r²SCAN+U+rVV10 gives the vanadium rhenium bromide VReBr<sub>6</sub> (Pnnm) a density ρ of 5.29 g/cc and an energy relative to the most stable decomposition products of 14 meV/atom.

r²SCAN+rVV10 gives the potassium iridium sulfide KIrS<sub>2</sub> (P6<sub>3</sub>/mmc) a density ρ of 6.22 g/cc and an atomization energy per atom of 4.54 eV atom⁻¹.